MgZnSe$_{2}$ (No. 115), P at an interstitial site, atomically ordered alloy | HSE06 (remark: a lower state may be missing; the guest may have taken a host atom's site; this method missed its lab check) | most positive stable charge: 3 e
InAl$_{3}$As$_{4}$ (No. 215), Nb substituting for In, atomically ordered alloy | r2SCAN with HSE06 band edges (remark: a charge may not be stable) | most positive stable charge: 2 e
Ga$_{7}$AlAs$_{8}$ (No. 216), C substituting for As, ordered alloy, 16e site, first shell of 1 Al and 3 Ga atoms, mean neighbour distance 2.45 Å | DD-RSH-CAM (remark: this method missed its lab check) | most positive stable charge: 0.00 e | minimum stable charge state: -1 e
GaAl$_{7}$N$_{8}$ (No. 8), Bi substituting for Al, ordered alloy, Wyckoff position 4b, coordinated by 4 N at an average distance of 1.89 Å | r2SCAN with HSE06 band edges | most positive stable charge: 2 e
luzonite Ga$_{3}$AlAs$_{4}$, vanadium substituting for Al, atomically ordered alloy | r2SCAN with HSE06 band edges (remark: this method missed its lab check) | most positive stable charge: 0.00 e | minimum stable charge state: -1 e
GaAlSb$_{2}$ (No. 115), Fe at an interstitial site, atomically ordered alloy | r2SCAN+rVV10 with HSE06 band edges (remark: a lower state may be missing; a further charge may be stable) | most positive stable charge: 1 e | minimum stable charge state: 0.00 e
GaAl3P4 (P-43m), Hf on Al's site, an ordered alloy | DD-RSH-CAM (remark: a further charge may be stable; this method missed its lab check) | most positive stable charge: 1 e | minimum stable charge state: 0.00 e
Zn4SeS3 (P-43m), interstitial Al, an ordered alloy | HSE06 (remark: a lower state may be missing; a further charge may be stable; this method missed its lab check) | most positive stable charge: 3 e | minimum stable charge state: -1 e
rhombohedral Bi$_{2}$Se$_{3}$ (No. 166), Ti substituting for Bi | r2SCAN+rVV10 with HSE06 band edges (remark: a further charge may be stable; this method missed its lab check) | most positive stable charge: 1 e | minimum stable charge state: 0.00 e
InAl3P4 (P-43m), Re on In's site, an ordered alloy | DD-RSH-CAM | most positive stable charge: 2 e | minimum stable charge state: -1 e